Simulation summary

When a Sb dopant on a Cu site (site 2 of 2) in BaCu₃O₄ (No. 65) (1-in-12 replacement) is calculated with hybrid DFT (HSE06) (remark: doubtful), the net magnetic moment of the simulation cell (spin only) is 3.998 μB and the max. atomic spin moment ms is 0.658 μB. We ran DFT (r2SCAN) on an Au dopant on a Hg site in ordered Cd₀.₇₅Hg₀.₂₅S₀.₇₅Se₀.₂₅ (No. 8) (1-in-4 replacement) (remark: doubtful: the moment doesn't fit the electron count, so bands are partly filled on this k-mesh) and found that its net magnetic moment of the simulation cell (spin only) is 0.773 μB and its max. atomic spin moment ms is 0.191 μB. When a Br dopant on an O site (site 3 of 9) in Cu₃Mo₂O₉ (No. 2) (1-in-18 replacement) is calculated with vdW-DF-cx (remark: doubtful: the cells may be in different spin or electronic states, so their differences needn't come from the stated change), the net magnetic moment of the simulation cell (spin only) is 1.093 μB and the max. atomic spin moment ms is 0.397 μB. When a neutral Li vacancy in LiCNS (Pnma) (32-atom cell) is calculated with DFT (PBEsol) (remark: doubtful), the net magnetic moment of the simulation cell (spin only) is 0.258 μB and the max. atomic spin moment ms is 0.034 μB. We ran DFT (r2SCAN) on a Cl dopant on an O site (site 3 of 3) in Y₂V₂O₇ (No. 12) (1-in-21 replacement) and found that its net magnetic moment of the simulation cell (spin only) is 7 μB and its max. atomic spin moment ms is 1.278 μB. When a Ru dopant on a Be site in zinc-blende beryllium selenide (1-in-27 replacement) is calculated with r2SCAN+D3(BJ), the net magnetic moment of the simulation cell (spin only) is 2 μB and the max. atomic spin moment ms is 1.302 μB. When a neutral F interstitial in ZrP₂O₆F₂ (No. 147) (cell size N_atoms = 33) is calculated with DFT (r2SCAN) (remark: doubtful), the net magnetic moment of the simulation cell (spin only) is 0.953 μB. We ran HSE03 on Y substituting for Np in NpN (Fm-3m) (1 in 16) and found that its net magnetic moment of the simulation cell (spin only) is 51.9 μB and its max. atomic spin moment ms is 2.875 μB.